r2SCAN+rVV10 run on hydroxylated α-cristobalite SiO2(101) with 4.9 single silanols per nm², reaction O-Sb(OEt)2* + H → O-Sb(OEt)* + EtOH (ligand's removal by a hydrogen atom; following O-H* + Sb(OEt)3 → O-Sb(OEt)2* + EtOH; the grafted Sb is bonded to one O of the surface), 1.63 nm² slab cell (remark: not checked against measurements) finished: adsorption energy before reaction (negative if bound) = -0.07 eV, overall reaction energy, from separated reactants to separated products = -0.72 eV, reaction energy for the lowest-energy site found, between separated reactants and separated products = -0.79 eV, product-complex energy relative to the separated reactants (products adsorbed, not yet desorbed) = -1.58 eV, desorption energy of the gas-phase product = 0.86 eV